compound, space group, system, theory, remark, result, experiment
S, Pm-3m, "(11-20) surface, 5.3 Å film", PBEsol+D3(BJ), doubtful, density of states within about 0.2 eV of the Fermi level 0.400 states/eV per atom, -
cesium iodide (CsI), Fm-3m, "(110)-oriented surface, film thickness 13.9 Å", PBE, -, ionization energy 5.09 eV, CsI (Pm-3m): ionisation energy = 6.4 eV (photoemission threshold)